[r2SCAN] HfIrPt [Cmcm, orthorhombic]: Hf-site Vzz = -16.2 ×10²¹ V/m², EFG asymmetry parameter η at the Hf site = 0.09, Hf quadrupolar coupling magnitude = 1319 MHz, highest Hf NQR frequency = 282 MHz, Ir-site Vzz = 20.3 ×10²¹ V/m², EFG asymmetry parameter η at the Ir site = 0.96
[r2SCAN] Ga3IrSr4 [Pmm2, orthorhombic], Mössbauer signal from 193Ir nuclei: QS(Ir) = 2.92 mm/s, Ir-site Vzz = 16.9 ×10²¹ V/m², EFG asymmetry parameter η at the Ir site = 0.87
[r2SCAN] AuCaSb [P63mc, hexagonal]: Au quadrupolar coupling magnitude = 409 MHz, highest Au NQR frequency = 204 MHz
[r2SCAN+U] CeI4Pu [Imma, orthorhombic]: ⟨q_Bader⟩(Ce) = 1.53 e, ⟨q_Bader⟩(Pu) = 1.40 e, ⟨q_Bader⟩(I) = -0.73 e
[r2SCAN] YScIn2 [Pmmm]: Neel temperature = 164 K, maximum magnon velocity = 44 km s⁻¹, lowest spin-wave speed c_min = 24 km s⁻¹
[r2SCAN+rVV10] AuBr6InRb2 [P1, triclinic]: Au-site Vzz = -36.4 ×10²¹ V/m², EFG asymmetry parameter η at the Au site = 0.23, Au quadrupolar coupling magnitude = 481 MHz, highest Au NQR frequency = 243 MHz
[r2SCAN with spin–orbit coupling] BO4SrY [Pnma, orthorhombic], electron transport: peak relaxation-time-normalized power factor at 600 K = 11 ×10¹⁰ W/(m K² s)
[HSE06 with spin–orbit coupling] BaO10Sc2Si3 [P21/m, monoclinic], electron transport (remark: The electrons are so heavy that they may hop rather than move in bands, which the calculation assumes): peak relaxation-time-normalized power factor at 300 K = 8.7 ×10¹⁰ W/(m K² s), peak relaxation-time-normalized power factor at 600 K = 9.6 ×10¹⁰ W/(m K² s), peak relaxation-time-normalized power factor at 900 K = 8.8 ×10¹⁰ W/(m K² s)
[r2SCAN+U] Ga4LaMn3O12 [Im-3, cubic], at T = 300 K: κ_lat = 11 W/(m·K), κL (isotopically pure) = 11 W/(m·K), κph with boundary scattering for 100 nm grains = 5.6 W/(m·K), phononic thermal diffusivity = 3.5 mm²/s, heat capacity at constant volume (Cv) = 3.09 MJ/(m³ K), heat-capacity-weighted anharmonic linewidth (% of frequency) = 1.8
[r2SCAN+rVV10] FePtSe4 [C2/m, monoclinic]: 3d-projected local density of states at the Fermi level per eV per iron atom = 0.97, 5d-projected local density of states at the Fermi level per eV per platinum atom = 0.069, 4p-projected local density of states at the Fermi level per eV per selenium atom = 0.23
[r2SCAN+rVV10 with HSE06 band edges] monolayer Bi2Se3 on AuIn2(111) (remark: this method failed a lab check: a barrier's change between two contacts, against spectra): Ec − EF at the interface = -0.964 eV
[r2SCAN] Ge2La2Sc [P4/mbm, tetragonal]: stiffness matrix element C66 = 34.5 GPa
[r2SCAN with spin–orbit coupling] C14H28N2O12Zn [P-1, triclinic], holes in the valence band (remark: The holes are so heavy that they may hop rather than move in bands, which the calculation assumes): peak relaxation-time-normalized power factor at 600 K = 5.7 ×10¹⁰ W/(m K² s), peak relaxation-time-normalized power factor at 900 K = 4.7 ×10¹⁰ W/(m K² s)
[r2SCAN with HSE06 band edges] O6Sb2W [P-1, triclinic], O_{i} (remark: further charges may be stable): Ec − ε(0/2−) = 0.40 eV
[HSE06 with spin–orbit coupling] BiSbTe3 [P2/m, monoclinic]: intrinsic Seebeck coefficient along the direction of highest electrical conductivity at 900 K = 2 μV K⁻¹, thermopower S at 900 K (undoped, direction of second-highest electrical conductivity) = 5 μV K⁻¹
[r2SCAN+rVV10] AgAuSe [Cc, monoclinic], Mössbauer signal from 197Au nuclei: QS(Au) = -4.40 mm/s, Au-site Vzz = -41.3 ×10²¹ V/m², EFG asymmetry parameter η at the Au site = 0.14
[r2SCAN with spin–orbit coupling] Co4Fe [I4/mmm, tetragonal]: orbital moment per Fe atom (M ∥ c) = 0.050 Bohr magnetons, Fe orbital moment for magnetization along the a axis = 0.051 Bohr magnetons
[r2SCAN with spin–orbit coupling] AlNi2Pt [I-4m2, tetragonal]: orbital moment per Al atom (M ∥ c) = -0.002 Bohr magnetons, Al orbital moment for magnetization along the a axis = -0.002 Bohr magnetons
[r2SCAN+rVV10] IrO6Pt2 [C2/m, monoclinic], Mössbauer signal from 193Ir nuclei: QS(Ir) = 5.43 mm/s, Ir-site Vzz = 35.0 ×10²¹ V/m², EFG asymmetry parameter η at the Ir site = 0.20
[r2SCAN] AuBa [Pnma, orthorhombic]: Au quadrupolar coupling magnitude = 151 MHz, highest Au NQR frequency = 82.7 MHz
[HSE06] AgBaSb [P63/mmc, hexagonal], Mn_{Ag}: ε(+/0) − Ev = 0.37 eV, Ec − ε(+/0) = 0.13 eV
[r2SCAN] PdPt2Sr2 [Immm, orthorhombic]: Pt-site Vzz = 28.1 ×10²¹ V/m², EFG asymmetry parameter η at the Pt site = 0.87
[DD-RSH-CAM] zinc-blende ZnSe [F-43m], Ti on Zn's site: zero-phonon line (ZPL) for hole capture at q = 0 = 1.61 eV, PL band maximum ħω_max for radiative capture of a VBM hole in charge state 0 = 1.27 eV
[r2SCAN shifted to the HSE06 gap] CoS3TlV [P21/m, monoclinic]: n(0) = 3.37, high-frequency dielectric constant = 11.4, optical constant n at 589 nm = 3.34, optical anisotropy Δn in the long-wavelength limit = 0.605, refractive-index anisotropy at 589 nm = 0.163, direct absorption onset at α = 1 μm⁻¹ = 1.14 eV
[r2SCAN+U] MnFeP4O12 [C2/c], at 300 K: percentage contribution of four-phonon processes to the scattering of heat-carrying phonons = 31, off-diagonal contribution to lattice thermal conductivity in percent = 33
[r2SCAN with spin–orbit coupling] MnRh2Zr3 [P4/mmm, tetragonal]: orbital moment per Mn atom (M ∥ c) = 0.001 Bohr magnetons, Mn orbital moment for magnetization along the a axis = 0.005 Bohr magnetons
[r2SCAN] o-MoPRu: energy difference E_non-AM − EAM between the most stable non-altermagnetic and altermagnetic orders = 6.3 meV per magnetic atom
[r2SCAN] Co3B [Pnma]: hyperbolic window width = 0.00 eV
[HSE06 with spin–orbit coupling] O6Rh2W [P42/mnm, tetragonal]: thermopower of the undoped material at 600 K assuming DOS-proportional scattering = -995 μV K⁻¹
[r2SCAN] Mn2Co2Ir2GaAl [P-4m2]: Ir-site Vzz = 4.25 ×10²¹ V/m², EFG asymmetry parameter η at the Ir site = 0.11
[r2SCAN+rVV10] Pm-3m FeRh(100) on Fm-3m Ir(100) (remark: the work of separation and contact potential missed their lab checks): ΔΦ (FeRh relative to Ir) = -2.11 eV
[r2SCAN shifted to the HSE06 gap] O3RuSr [P63mc, hexagonal]: α at 589 nm (direct transitions only) = 54 per μm